Calculations on Mg4Sb2N (I4/mmm) with r²SCAN yield a real permittivity ε′ at 633 nm of 4.9 and an imaginary part of the relative permittivity at 633 nm of 2.8.

With HSE06, we obtain for Eu₂CaTeO₆ (R3̄, rhombohedral) a theoretical E_gap of 1.9 eV.

With r²SCAN, we obtain for La3AuSnS7 (P63) a G of 30.8 GPa, an E of 79.3 GPa, a Poisson's ratio of 0.29, a crystallographic density Dx of 5.51 g cm⁻³, a bulk modulus under hydrostatic loading of 62.0 GPa and a universal anisotropy of 0.22.

Calculations on the Zr-Ti-Rh compound Zr₂TiRh₅ (Pbam, orthorhombic) with r²SCAN yield a bulk resistivity times mean free path along the axis where the product is largest of 23.7 ×10⁻¹⁶ Ω m².

Calculations on RhSi₃P₂ (P1, triclinic) with r²SCAN yield an elastic modulus c11 of 237 GPa, an elastic modulus c12 of 83.1 GPa, an elastic modulus c13 of 92.2 GPa, an elastic modulus c22 of 281 GPa, an elastic modulus c23 of 51.6 GPa and an elastic modulus c33 of 197 GPa.

Calculations on K2LiGaAs2 (Cmce) with r²SCAN shifted to the HSE06 gap yield a refractive index along the a axis at 589 nm of 3.39, a refractive index along the b axis at 589 nm of 3.16 and a refractive index for 589 nm light polarised parallel to the c-axis of 3.25.

With r²SCAN, we obtain for the La-Y-Mg compound La₂YMg₉ (R3̄m, rhombohedral) a spectral width of the hyperbolic regime of 0.00 eV and a mean imaginary dielectric constant ε₂ due to interband transitions at wavelengths of 800 to 2500 nm of 42.

Calculations on the barium gold antimonide Ba₂Au₇Sb (P4̄m2, tetragonal) with r²SCAN yield a CIELAB lightness L* of 78, a CIELAB a* of 1, a b* of 5 and a metric chroma C*ab of 5.

With r²SCAN+rVV10 shifted to the HSE06 gap, we obtain for ZrP₂S₆ (R3, rhombohedral) a n⊥c (λ = 589 nm) of 2.86 and a refractive index for 589 nm light polarised parallel to the c-axis of 2.54.

With r²SCAN, we obtain for the hafnium titanium aluminum nitride Hf₂TiAlN (P4/mmm, tetragonal) a CIELAB lightness L* of 75, a CIELAB a* of -3, a b* of -3 and a metric chroma C*ab of 4.

With r²SCAN, we obtain for Sr2Ag3Sn2 (C2/m) a smallest silver–silver separation d_min of 2.80 angstrom, a closest Ag–Sn contact distance of 2.92 angstrom and a closest Sr–Ag contact distance of 3.25 angstrom.

Calculations on the Co-Ni-Pt compound Co₄NiPt₄ (I4/mmm, tetragonal) with r²SCAN yield a volume of 13 Å^3/atom.